Simulation summary

rhombohedral Pt3CuGe6 (No. 166), with the lattice vectors of Pt3CuSi6 by r2SCAN meta-GGA → computed E_g 0.00 eV